{"compound": "amorphous InGaZnO4", "system": "In atom (neighbours O at 2.11, 2.16, 2.17, 2.19 and 2.30 Å; nearest metal Zn at 3.09 Å), defect-free, quenched sample 7", "method": "HSE06 ΔSCF on r²SCAN geometries", "remark": "not checked against measurements; a learned potential made the glass", "In 3d core-level shift (CLS) from the mean In binding energy in the pristine film [eV]": 0.61}